Computed values

Sr₂PtRuO₆ in C2/m
functional: DFT-HSE06
high-frequency relative permittivity: 7.01
real part of the refractive index: 2.65
birefringence: 0.678
normal-incidence reflectance below the band gap: 0.204
electronic polarizability α_e: 21.6 Å³ per formula unit

Ba₃Al(BO₃)₃ in R3̄, at 300 K
functional: DFT-r2SCAN
Λ_median of heat-carrying phonons: 50 nm
median v_g of heat-carrying phonons: 3.0 km/s
median relaxation time of heat-carrying phonons: 14 ps